Calculated properties

AgTaO3 (R-3c) by DFT (PBEsol) (remark: doubtful: two programs disagree under PBEsol) → direction-averaged lattice contribution to the thermal conductivity at 300 K 4.364 W m-1 K-1, lattice thermal conductivity perpendicular to the c axis at 300 K 4.237 W m-1 K-1, c-axis lattice thermal conductivity at 300 K 4.618 W m-1 K-1, directionally averaged lattice thermal conductivity at 300 K without isotope scattering 4.369 W m-1 K-1
Sc2InAlN4 (R-3m), -1.5% biaxial strain in the (0001) plane by PET-OMAD-S (machine-learned potential) → direction-averaged lattice contribution to the thermal conductivity at 300 K 11.50 W m-1 K-1, lattice thermal conductivity perpendicular to the c axis at 300 K 14.03 W m-1 K-1, c-axis lattice thermal conductivity at 300 K 6.446 W m-1 K-1, directionally averaged lattice thermal conductivity at 300 K without isotope scattering 11.51 W m-1 K-1
AgCuAl2S4 (I-4) by r2SCAN meta-GGA (remark: doubtful) → direction-averaged lattice contribution to the thermal conductivity at 300 K 2.265 W m-1 K-1, c-axis lattice thermal conductivity at 300 K 2.178 W m-1 K-1, directionally averaged lattice thermal conductivity at 300 K without isotope scattering 2.273 W m-1 K-1
Ga3B2Sb5 (Imm2) by PET-MAD-S 1.6+D3(BJ) (machine-learned potential) → direction-averaged lattice contribution to the thermal conductivity at 300 K 33.31 W m-1 K-1, directionally averaged lattice thermal conductivity at 300 K without isotope scattering 34.14 W m-1 K-1